First-principles data

Within r2SCAN+rVV10, amorphous Si74Y15Ca11 oxynitride with 48% N (remark: a learned potential made the glass) is found to have a material density of 3.218 g/cc, a modulus of elasticity of 133 GPa, an average coordination number of the cations of 4.55, an average nearest-neighbor bond length of 1.947 Å and an energy of formation ΔEf of -2.20 eV per atom.

Within r2SCAN with HSE06's shift, amorphous Ca50Si50 oxide (remark: a learned potential made the glass) is found to have a computed optical band gap (Tauc) of 6.25 eV and a refractive index at 633 nm of 1.640.